Simulation summary

Calculations on BaPbHf₂O₆ (space group #123) with SevenNet-l3i5 (machine-learned potential) yield a lowest zone-center optical phonon frequency (negative if imaginary) of -79.83 cm⁻¹.